CaGa2Ni2 in I4/mmm, (100) slab, 8.1 Å thin film by PBEsol => specific surface energy 1.25 J/m²
Ag2LaZn in R-3m, (11-20) slab, 4.6 Å thin film by HSE06 (remark: doubtful: it includes the strain energy of another functional's geometry) => specific surface energy 0.84 J/m²
MoS4W in Cmm2, free-standing 2D crystal, thickness 1 layer by r²SCAN+D3(BJ) => VBM depth below vacuum 6.04 eV
As2BaCaZn in Cmc21, (010) slab, 8.5 Å thin film by r2SCAN => VBM depth below vacuum 2.13 eV
AgScSe2 in P212121, (100) slab, 6.0 Å thin film by MACE-MPA-0+D3(BJ) (machine-learned potential) => specific surface energy 0.85 J/m²
CoFeSb4 in P2/m, neutral Fe-on-Co antisite (FeCo), periodic cell with 24 atoms by PBEsol+DMFT => long-time d-shell moment in the paramagnet (maximum over sites) 0.676 Bohr magnetons, max. instantaneous d moment 1.744 Bohr magnetons
GaAlSe3 in Cmc21 by LDA (remark: doubtful: it includes the strain energy of another functional's geometry) => formation energy per atom -0.70 eV/atom
Ag5Pt7 in C2/m, neutral vacancy on the Ag sublattice (VAg) (site 3 of 3), periodic cell with 36 atoms by AM05 => density of states within about 0.4 eV of the Fermi energy 0.718 states/eV per atom
Ag3BiO4 in P-43n by MACE-MPA-0 (machine-learned potential) => incompressibility 81 GPa
Pt3SSe7Ti in Cm, neutral vacancy on the Se sublattice (VSe) (site 3 of 7), 24 atoms per supercell, pure elements as reference by LDA (remark: doubtful: it includes the strain energy of another functional's geometry) => defect formation enthalpy ΔHf 1.94 eV
BaAuSn in P-6m2, (11-20) surface, 9.8 Å film by r2SCAN => specific surface energy 0.70 J/m²
Al3NiTa2 in R-3m, Au-for-Ni substitution (AuNi), site fraction 1/4 by TASK => density of states within about 0.4 eV of the Fermi energy 0.404 states/eV per atom
B4CrW3 in Imm2, (100) slab, 7.7 Å thin film by LDA => work function φ 4.72 eV
cubic strontium ferrate(IV), Ga-for-Fe substitution (GaFe), site fraction 1/7 by r2SCAN => substitution energy E_sub -0.38 eV
YAlO3, (010) film, about 11 Å thick (on the ordered crystal's own axes) by PBEsol => lattice parameter along the a axis 3.474 Å, cell length b 5.509 Å, mean nearest-neighbour (NN) spacing 1.916 Å, thickness between the outermost atoms 9.852 Å
NbPd2Pt5 in I4/mmm, neutral Pt-on-Nb antisite (PtNb), 32 atoms per supercell, pure elements as reference by HSE06 (remark: doubtful: it includes the strain energy of another functional's geometry) => defect formation enthalpy ΔHf 3.32 eV